N12 predicts that Ag replacing vanadium (Ag_{V}) in D022 vanadium trialuminide (1 in 9) (remark: doubtful: it includes the strain energy of another functional's geometry) has a substitution energy of 2.2 eV.

DFT (PBEsol) predicts that Te replacing S (TeS) (site 6 of 6) in Cd4Hg3S6Se (P1, #1) (1 in 12) has a substitution energy of 0.5 eV.

hybrid DFT (HSE06) gives Sn replacing In (SnIn) in BaCa2In2Mg2 (R-3m, #166) (1 in 8) (remark: doubtful: it includes the strain energy of another functional's geometry) a substitution energy of -0.7 eV.

SevenNet-0 (machine-learned potential) gives Se substituting for O in Sr4IrO6 (R-3c) (1 in 24) a substitution energy of 3.2 eV.

DFT (PBEsol) gives In substituting for Zn in HfPd9Zn2 (P4/mmm) (1 in 4) a substitution energy of -0.6 eV.

r2SCAN+rVV10 gives Co replacing Ti (CoTi) in F6GaTi (R-3, #148) (1 in 4) (remark: doubtful: the run may have ended in a false, metastable or unconverged electronic or spin state) a substitution energy of 3.6 eV.

hybrid DFT (HSE06) predicts that B replacing C (BC) (site 4 of 4) in C3GeSi3Sn (C2, #5) (1 in 12) has a substitution energy of 0.4 eV.

r2SCAN+SOC gives Cd substituting for Ca in CaTl2O4 (Cmcm) (1 in 6) (remark: doubtful: it includes the strain energy of another functional's geometry) a substitution energy of 4.4 eV.

DFT (PBEsol) predicts that Sn replacing Ga (SnGa) in B2 CoGa (Pm-3m, #221) (1 in 16) (remark: doubtful) has a substitution energy of 1.3 eV.

MACE-MPA-0 (machine-learned potential) gives vanadium replacing Ti in AlCo5NbTi (P4/mmm, #123) (1 in 4) a substitution energy of 0.7 eV.

DFT (PBEsol) predicts that Bi replacing Te (BiTe) (site 2 of 2) in Mo2Se2Te4W (P-6m2, #187) (1 in 16) (remark: doubtful: it includes the strain energy of another functional's geometry) has a substitution energy of 1.4 eV.

optB88-vdW predicts that Au replacing Ti (AuTi) in L12 Pd3Ti (1 in 8) (remark: doubtful: it includes the strain energy of another functional's geometry) has a substitution energy of 1.6 eV.

r2SCAN+SOC gives Cd substituting for Sn in Ag6SnSb (P4/mmm) (1 in 4) (remark: doubtful) a substitution energy of -0.2 eV.

DFT (PBEsol) gives B substituting for C (next to 2 Ta and 4 Ti) in Ti5Ta3C4 (Cm) (1 in 8) a substitution energy of 1.0 eV.

DFT (LDA) gives Pt replacing Cu (PtCu) in 3R β-CCuNS (R3m, #160) (1 in 8) (remark: doubtful: it includes the strain energy of another functional's geometry) a substitution energy of 1.7 eV.

optB86b-vdW predicts that In replacing Al (InAl) (next to 6 Ca and 3 Mg) in AlCaMg (P-62m, #189) (1 in 9) (remark: doubtful: it includes the strain energy of another functional's geometry) has a substitution energy of -0.5 eV.

vdW-DF2 gives Ti replacing Zr (TiZr) in CaP4Y2Zr (P2/m, #10) (1 in 4) (remark: doubtful: it includes the strain energy of another functional's geometry) a substitution energy of 1.2 eV.

DFT (PBEsol) predicts that Ga replacing Zn (GaZn) in HfZn4Zr (F-43m, #216) (1 in 16) has a substitution energy of -0.6 eV.

hybrid DFT (HSE06) gives Ir replacing Ga (IrGa) in gallium antimonide (1 in 16) (remark: doubtful) a substitution energy of 2.1 eV.

DFT (r2SCAN) predicts that Cd replacing Ge (CdGe) in Ge3Y5 (P6_3/mcm, #193) (1 in 12) has a substitution energy of 2.1 eV.

BEEF-vdW gives Pb replacing Y (PbY) (8-fold site) in Si3Y5 (P6_3/mcm, #193) (1 in 30) (remark: doubtful: it includes the strain energy of another functional's geometry) a substitution energy of 1.8 eV.

DFT (r2SCAN) predicts that Ge replacing Al (GeAl) in Al3Ca2Pd (R-3m, #166) (1 in 12) has a substitution energy of -0.2 eV.

SevenNet-l3i5 (machine-learned potential) gives Tl replacing Hg (TlHg) (site 1 of 3) in CdHg6SeTe6 (Imm2, #44) (1 in 12) a substitution energy of 0.0 eV.

SevenNet-l3i5 (machine-learned potential) gives Lu replacing La (LuLa) (7-fold site) in BiLa3O7 (Cmcm, #63) (1 in 12) a substitution energy of -0.2 eV.